DFT results

According to DFT (PBEsol), the (110) facet of Ni-Cu compound NiCu2 (C2/m, monoclinic) (film thickness 9.9 Å) (remark: doubtful: it includes the strain energy of another functional's geometry) has a γ_surf of 2.2 J/m2.
According to DFT (r2SCAN), a (11-20)-oriented BeZn2S2Se surface (P3m1, trigonal) (film thickness 5.6 Å) has a γ_surf of 0.5 J/m2.